hybrid DFT (HSE06) gives a Sn_Al center (site 1 of 7) in monoclinic ordered Ga0.125Al0.875P0.875As0.125 (space group Cm, monoclinic) (substitution level 1/14) a ΔE_sub of 2.42 eV. DFT (r2SCAN) predicts that a neutral V_Sc center in cubic ZnSc3O (space group Pm-3m, cubic) (40-atom supercell) has a mean outward relaxation of the nearest neighbours around the defect of 0.052 angstrom and a largest displacement of a host atom of 0.145 angstrom. DFT (r2SCAN) predicts that rhombohedral RhNb7 (space group R-3m, rhombohedral) has a D(E) averaged from about 0.4 eV below to about 0.4 eV above EF of 0.858 states/eV per atom. DFT (r2SCAN) gives δ-SnAu (space group P6_3/mmc, hexagonal) a unit cell dimension a of 4.357 angstrom and a lattice constant c of 5.596 angstrom. Experiment gives it a = 4.323, c = 5.517 Å (δ). v2-sregTM predicts that a neutral Ni_i center in tetragonal NiPd3Se4 (space group P4_2/m, tetragonal) (32-atom supercell) (remark: doubtful: the average over energy may be far from the value at the Fermi level itself, and can even change the other way) has a D(E) averaged from about 0.4 eV below to about 0.4 eV above EF of 0.395 states/eV per atom. optB88-vdW gives Sc6Te3S2 (space group C2) a D(E) averaged from about 0.4 eV below to about 0.4 eV above EF of 0.683 states/eV per atom. EAM (force field) predicts that the (100) surface of Au2Ag (space group Pnma) (11.6 Å film) has a surface formation energy of 1.17 J/m2. SevenNet-0 (machine-learned potential) gives trigonal Li2TiF6 (lithium hexafluorotitanate) (space group P-31m, trigonal) a polycrystalline shear modulus in the Voigt-Reuss-Hill approximation of 31.42 GPa, a polycrystalline Young's modulus (Hill) of 79.36 GPa, an elastic stiffness constant C11 of 92.69 GPa, an elastic stiffness constant C12 of 31.54 GPa, an elastic stiffness constant C13 of 36.14 GPa and an elastic stiffness constant C33 of 111.6 GPa. r2SCAN-L gives monoclinic ordered GeTe0.5S1.5 (space group C2, monoclinic) (remark: doubtful) a hole conductivity effective mass (directional harmonic mean) of 1.442 m0. DFT (r2SCAN) predicts that the (010) surface of GdRu2B2 (space group Fddd) (6.7 Å film) has a surface formation energy of 2.14 J/m2. DFT (PBEsol) predicts that La2YSb2 (space group P4/mbm) has a D(E) averaged from about 0.4 eV below to about 0.4 eV above EF of 0.908 states/eV per atom. DFT (r2SCAN) predicts that an As_N center in rhombohedral MnCN2 (manganese(II) carbodiimide) (space group R-3m, rhombohedral) (substitution level 1/16) has a net spin magnetic moment per cell of 0.000 μ_B and a maximum local spin moment of 4.393 μ_B. hybrid DFT (HSE06) predicts that orthorhombic AuCuY2Mg3 (space group Amm2, orthorhombic) has a formation enthalpy of -0.35 eV/atom. PET-MAD-S 1.6+D3(BJ) (machine-learned potential) predicts that tetragonal Ba2TeH2 (space group I4/mmm, tetragonal) has an incompressibility of 34 GPa. DFT (r2SCAN) predicts that a neutral v_Cl center in trigonal VInMgCl6 (space group P312, trigonal) (27-atom supercell) has a mean outward relaxation of the nearest neighbours around the defect of 0.350 angstrom and a largest displacement of a host atom of 0.561 angstrom. BLYP predicts that monoclinic AlIn2As3 (space group C2, monoclinic) has a computed band gap of 0.40 eV.